Crystal & Space group & Method & Result \\
\hline
BaLaPdSe$_3$ & Cmcm & r2SCAN+rVV10 & nearest neighbours (Pd–Se) 2.54 Å; nearest neighbours (La–Se) 2.96 Å; nearest neighbours (Ba–Se) 3.24 Å \\
Pt2Ag4Au5 & C2/m & r²SCAN & nearest neighbours (Pt–Pt) 2.78 Å; nearest neighbours (Pt–Ag) 2.84 Å; nearest neighbours (Au–Au) 2.85 Å; nearest neighbours (Ag–Au) 2.86 Å; nearest neighbours (Ag–Ag) 2.87 Å \\
AlTi$_3$S$_6$ & C2/c & r²SCAN & nearest neighbours (Al–S) 2.39 Å; nearest neighbours (Ti–S) 2.39 Å \\
monoclinic Ag2AuTe5 & C2/m, no. 12 & r2SCAN+rVV10 & nearest neighbours (Ag–Te) 2.73 Å; nearest neighbours (Au–Te) 2.79 Å \\
ScCoSn & Cmcm & r²SCAN & nearest neighbours (Co–Sn) 2.60 Å; nearest neighbours (Sc–Co) 2.69 Å \\
K$_2$ErIO$_6$ & R$\bar{3}$m & r²SCAN & nearest neighbours (I–O) 1.87 Å; nearest neighbours (Er–O) 2.14 Å; nearest neighbours (K–O) 2.68 Å \\
PuSn$_3$ & Pm$\bar{3}$m & r²SCAN & nearest neighbours (Pu–Sn) 3.30 Å \\
Mg$_2$CuZn$_2$ & Cmc2$_1$ & r²SCAN & nearest neighbours (Cu–Zn) 2.52 Å; nearest neighbours (Mg–Cu) 2.64 Å \\
Ba$_3$Sr$_2$Ir & C2/c & r2SCAN+rVV10 & nearest neighbours (Sr–Ir) 2.97 Å; nearest neighbours (Ba–Ir) 3.00 Å \\
C$_4$H$_{14}$F$_6$N$_2$O$_6$P$_2$U$_2$ & P2$_1$/c & r2SCAN+rVV10 & nearest neighbours (N–H) 1.03 Å; nearest neighbours (H–C) 1.09 Å; nearest neighbours (H–P) 1.40 Å; nearest neighbours (P–O) 1.52 Å; nearest neighbours (H–F) 1.67 Å; nearest neighbours (U–F) 2.18 Å \\
K$_4$Cm$_2$(CO$_3$)$_3$F$_4$ & C2 & r²SCAN & nearest neighbours (C–O) 1.27 Å; nearest neighbours (Cm–F) 2.28 Å; nearest neighbours (K–F) 2.60 Å; nearest neighbours (K–O) 2.64 Å \\
CsCl-type YZn & - & r²SCAN & nearest neighbours (Y–Zn) 3.09 Å \\
SrCaPtZn & Amm2 & r²SCAN & nearest neighbours (Pt–Zn) 2.54 Å; nearest neighbours (Ca–Zn) 3.05 Å; nearest neighbours (Sr–Pt) 3.21 Å \\
KSr$_2$NbO$_5$ & Immm & r²SCAN & nearest neighbours (Nb–O) 2.00 Å; nearest neighbours (Sr–O) 2.45 Å; nearest neighbours (K–O) 3.04 Å \\
Ba3TeS2 & Immm & r2SCAN+rVV10 & nearest neighbours (Ba–S) 3.16 Å; nearest neighbours (Ba–Te) 3.33 Å \\
RbMnThSe$_3$ & Cmcm & r2SCAN+rVV10 & nearest neighbours (Mn–Se) 2.51 Å; nearest neighbours (Th–Se) 2.91 Å; nearest neighbours (Rb–Se) 3.42 Å \\